Compound; Symmetry; System; Method; Surface energy [J/m^2]
Na2TiCl4; Pbam; (110) surface, ending in Na over Cl; r2SCAN+U; 0.31
Au2InSn (001); Pmmn, No. 59; top layer Sn, then 2 Au; DFT-r2SCAN; 0.71
B6As; R-3m; (01-12) surface, ending in 3 B over As; DFT-r2SCAN; 2.36
YAgSe2 (001); P2_12_12_1, No. 19; top layer Se, then YAg, Se and Se; DFT-r2SCAN; 0.51
Ca5Pd2 (001); C2/c, No. 15; top layer CaPd, then Ca; DFT-r2SCAN; 0.74
BiIn2S4 (011); Imma, No. 74; top layer a half-occupied layer of Bi, then In; r2SCAN+rVV10; 0.29
rock-salt CaSe (110); Fm-3m, No. 225; top layer a half-occupied layer of CaSe, then CaSe; r2SCAN+rVV10; 0.84
NaSbF6; Fm-3m; (100) surface, ending in F over NaSbF4; DFT-r2SCAN; 0.12